| Compound | Symmetry | Functional | Mean atomic volume [Å3/atom] |
|---|---|---|---|
| Mg2 Sr1 Y1 | Fm3̄m, No. 225 | DFT-HSE06 | 31.9 |